Calculated properties

When orthorhombic AgCNS ((001)-plane biaxial strain: -2%) is calculated with DFT-r2SCAN, the lowest optical phonon frequency at Γ (imaginary shown as negative) is 11.45 cm^-1, the average ε_∞ is 3.701 and the orientationally averaged refractive index in the long-wavelength limit is 1.924. We ran vdW-DF2 on Sc₂NiAl (P4/mmm) and found that its lowest optical phonon frequency at Γ (imaginary shown as negative) is 117.7 cm^-1. We ran DFT-PBEsol on Ir₃Pd₃Ge₂Si (P6̄) and found that its lowest optical phonon frequency at Γ (imaginary shown as negative) is 30.92 cm^-1. When Tl₃TeBr (C2/m) ((100)-plane biaxial strain: -1.5%) is calculated with DFT-PBEsol, the lowest optical phonon frequency at Γ (imaginary shown as negative) is 15.81 cm^-1. When AlB₂N₃ (Cm) ([100] axis strained uniaxially by -3%) is calculated with rev-vdW-DF2, the lowest optical phonon frequency at Γ (imaginary shown as negative) is 145.7 cm^-1, the average κ_L at 300 K is 192.1 W/(m K) and the average lattice thermal conductivity of the isotopically pure crystal at 300 K is 201.4 W/(m K). We ran HSE06+D3 on H₅NBr₂ (Imm2) (under an applied pressure of 4 GPa) and found that its lowest optical phonon frequency at Γ (imaginary shown as negative) is 87.60 cm^-1. We ran DFT-r2SCAN on Pb₂BiSbSe₅ (Cm) and found that its lowest optical phonon frequency at Γ (imaginary shown as negative) is -75.86 cm^-1. When BaCo₂Ge₂ (I4/mmm) is calculated with DFT-PBEsol, the lowest optical phonon frequency at Γ (imaginary shown as negative) is 108.6 cm^-1.